Calculated properties

Calculations on Nb2BiS6 [C2/m] (-0.5% biaxial strain in the (001) plane) with r2SCAN-L yield a density of states within about 0.2 eV of the Fermi energy of 0.152 states/eV per atom.

With PBEsol, we obtain for cubic AgAu [Pm-3m] a density of states within about 0.2 eV of the Fermi energy of 0.269 states/eV per atom, a mean magnitude of the group velocity on the Fermi surface of 13.70 10⁵ m/s and an energy per atom referenced to the P21/m structure of 42.43 meV atom⁻¹.

With MS-B86bl, we obtain for rhombohedral GaCu2PdSc4 [R-3m] (biaxial ε_∥ = +1%, (11-20) plane) a density of states within about 0.2 eV of the Fermi energy of 0.678 states/eV per atom.

With rVV10, we obtain for Ba2IrO4 [I4/mmm] (-0.8% biaxial strain in the (100) plane) a density of states within about 0.2 eV of the Fermi energy of 0.526 states/eV per atom.